Task: estimate the HSE06 + one-dimensional multiphonon theory result for Hf substituting for Al adjacent to a N vacancy in w-AlN (M_tot = 1 μ_B at q = +3, M_tot = 0 μ_B at q = +2) (remark: the pair isn't bound at some charges; the repulsion is overstated; such values missed their lab check badly, and real capture can be far faster).
Answer: direct NMP hole capture cross section, 300 K, charge state +2 5.7e-22 cm², direct NMP hole capture cross section, 150 K, charge state +2 5.3e-24 cm², direct NMP hole capture cross section, 450 K, charge state +2 5.3e-21 cm², Cp (300 K, direct multiphonon capture, defect charge q = +2 before capture) 5.3e-15 cm³/s and Ea of the hole-capture cross-section σp(T) around 300 K (initial charge state q = +2) 0.16 eV

Task: estimate the r2SCAN + one-dimensional multiphonon theory with HSE06 coupling result for Mn substituting for Mg in B1 MgO (M_tot = 4 μ_B at q = +1, M_tot = 5 μ_B at q = 0) (remark: from an extrapolated curve; other routes probably dominate; such values missed their lab check badly, and real capture can be far faster).
Answer: direct nonradiative multiphonon electron capture cross section at T = 300 K, initial charge state +1 1.6e-21 cm² and direct NMP hole capture cross section, 300 K, charge state 0 1.5e-20 cm²

Q: What does HISS + one-dimensional multiphonon theory with HSE06 coupling give for Mg substituting for Si adjacent to a native C interstitial in 4H-SiC (space group P63mc) (Si_k site, net magnetic moment 0 μB when the charge is 0 and 1 μB when it is -1) (remark: other routes probably dominate; such values missed their lab check badly, and real capture can be far faster)?
A: The direct NMP hole capture cross section, 300 K, charge state -1 is 1.9e-21 cm².

Task: estimate the r2SCAN + one-dimensional multiphonon theory with HSE06 coupling result for a substitutional Al atom adjacent to a substitutional N atom in α-Ge (M_tot = 0 μ_B at q = 0, M_tot = 1 μ_B at q = -1) (remark: one charge is never the lowest (negative U); the carrier changes its orbital on the way; from an extrapolated curve; such values missed their lab check badly, and real capture can be far faster).
Answer: direct nonradiative multiphonon electron capture cross section at T = 300 K, initial charge state 0 5.1e-14 cm²

Task: estimate the HSE06 + one-dimensional multiphonon theory result for Cu substituting for Ti in rutile TiO2 (M_tot = 2 μ_B at q = -1, M_tot = 1 μ_B at q = -2) (remark: depends on the cell's size; from an extrapolated curve; such values missed their lab check badly, and real capture can be far faster).
Answer: direct nonradiative multiphonon electron capture cross section at T = 300 K, initial charge state -1 4.1e-24 cm², direct nonradiative multiphonon electron capture cross section at T = 450 K, initial charge state -1 2.5e-23 cm², electron trapping coefficient at 300 K via direct multiphonon emission, trap charge state -1 prior to capture 5.1e-17 cm³/s and local Arrhenius activation energy of the electron-capture cross-section σn at about 300 K, trap charge -1 before capture 0.09 eV

Q: What does DD-r2SCAN + one-dimensional multiphonon theory with HSE06 coupling give for a native O interstitial in HfZrO4 (space group Pc) (N↑ − N↓ equivalent to 0 μB at q = +2 and 1 μB at q = +1, higher-lying local minimum at q = +1) (remark: one charge is never the lowest (negative U); the carrier changes its orbital on the way; the host also self-traps holes; such values missed their lab check badly, and real capture can be far faster)?
A: The direct NMP hole capture cross section, 300 K, charge state +1 is 1.9e-18 cm².

Task: estimate the HSE06 + one-dimensional multiphonon theory result for Ba substituting for Hf adjacent to F substituting for O in monoclinic HfO2 (3-fold Hf-coordinated O site, mean distance 2.08 Å, total magnetic moment 1 μB for q = 0 and 0 μB for q = -1) (remark: one charge is never the lowest (negative U); the host also self-traps holes; from an extrapolated curve; near or past the s-wave limit, so it only shows fast capture; such values missed their lab check badly, and real capture can be far faster).
Answer: direct NMP hole capture cross section, 300 K, charge state -1 5.9e-14 cm², direct NMP hole capture cross section, 150 K, charge state -1 1.2e-13 cm², direct NMP hole capture cross section, 450 K, charge state -1 3.8e-14 cm², Cp (300 K, direct multiphonon capture, defect charge q = -1 before capture) 3.9e-07 cm³/s and Ea of the hole-capture cross-section σp(T) around 300 K (initial charge state q = -1) -0.03 eV